Calculated properties

According to r2SCAN with spin–orbit coupling, monoclinic C6H6NO6PZn (space group P21/m) has a valence-band spin-splitting energy of 0.00 meV, a linear spin-splitting coefficient for holes of 0.00 eV Å, a conduction-electron spin splitting of 0.00 meV and a linear spin-splitting coefficient of the conduction band of 0.00 eV Å.

According to r2SCAN with spin–orbit coupling, rhombohedral Li2SrZnF6 (space group R3) has a valence-band spin-splitting energy of 2 meV and a conduction-electron spin splitting of 0.00 meV.